Computed values

According to r²SCAN+rVV10, rhombohedral LaYSe₂ in R3m has an unscreened Drude plasma frequency ħω_p of 2.10 eV, a smallest principal Drude plasma energy ħω_p of 1.67 eV, a ħω of the lowest plasmon of 14.12 eV, a threshold photon energy ħω_ib for interband absorption of 0.31 eV, a −ε_1/ε_2 at 633 nm of 0.57 and a total solar absorptance of an opaque surface of 50 %.
At the r2SCAN meta-GGA level, Zr2TaB6 in P6/mmm shows an unscreened Drude plasma frequency ħω_p of 6.85 eV, a ħω of the lowest plasmon of 21.67 eV, a −ε_1/ε_2 at 633 nm of 0.04, a total solar absorptance of an opaque surface of 39 %, a fraction of daylight transmitted by a 10-nm-thick film of 30 % and a width of the photon-energy range with hyperbolic dispersion of 0.00 eV.
At the r2SCAN meta-GGA level, cubic Li₁₅Au₄ in I-43d shows an unscreened Drude plasma frequency ħω_p of 3.26 eV, a ħω of the lowest plasmon of 4.02 eV, a width of the transparent window on the high-energy side of the plasmon of 0.17 eV, a −ε_1/ε_2 at 633 nm of 1.8, a total solar absorptance of an opaque surface of 18 % and a fraction of daylight transmitted by a 10-nm-thick film of 42 %.
At the r2SCAN meta-GGA level, orthorhombic SrAuIn in Pnma shows an unscreened Drude plasma frequency ħω_p of 3.34 eV, a smallest principal Drude plasma energy ħω_p of 2.75 eV, a ħω of the lowest plasmon of 11.00 eV, a −ε_1/ε_2 at 633 nm of 0.06, a total solar absorptance of an opaque surface of 40 % and a fraction of daylight transmitted by a 10-nm-thick film of 25 %.
According to r²SCAN+rVV10, HgCd2In2Br6 in P2/m has an unscreened Drude plasma frequency ħω_p of 1.64 eV, a smallest principal Drude plasma energy ħω_p of 0.50 eV, a ħω of the lowest plasmon of 2.09 eV, a width of the transparent window on the high-energy side of the plasmon of 0.39 eV, a total solar absorptance of an opaque surface of 70 % and a fraction of daylight transmitted by a 10-nm-thick film of 89 %.
At the r2SCAN meta-GGA level, orthorhombic Ti₃PdN in Cmcm shows an unscreened Drude plasma frequency ħω_p of 3.03 eV, a smallest principal Drude plasma energy ħω_p of 2.60 eV, a ħω of the lowest plasmon of 13.43 eV, a −ε_1/ε_2 at 633 nm of 0.11, a total solar absorptance of an opaque surface of 42 % and a fraction of daylight transmitted by a 10-nm-thick film of 26 %.
According to r2SCAN meta-GGA, CaSn in Cmcm has an unscreened Drude plasma frequency ħω_p of 2.44 eV, a smallest principal Drude plasma energy ħω_p of 2.01 eV, a ħω of the lowest plasmon of 12.07 eV, a total solar absorptance of an opaque surface of 55 %, a fraction of daylight transmitted by a 10-nm-thick film of 26 % and a width of the photon-energy range with hyperbolic dispersion of 0.00 eV.
At the r2SCAN meta-GGA level, orthorhombic Mg₅In₆Bi in Immm shows an unscreened Drude plasma frequency ħω_p of 6.46 eV, a smallest principal Drude plasma energy ħω_p of 5.92 eV, a ħω of the lowest plasmon of 11.54 eV, a −ε_1/ε_2 at 633 nm of 1.7, a total solar absorptance of an opaque surface of 15 % and a fraction of daylight transmitted by a 10-nm-thick film of 15 %.